Calculations on a regular C-C bond with added 2 H near the interface of SiO2 on the polar faces of 4H-SiC (model 4) (in the 4H-SiC, 1.1 Å away from interface 1 with SiO2, Si face (0001)) with TASK (remark: one site in one model; a metastable level in HSE06; the same calculation in HSE06 missed its lab check) yield a thermodynamic transition level ε(-1/-2) relative to the 4H-SiC valence band maximum of 2.24 eV.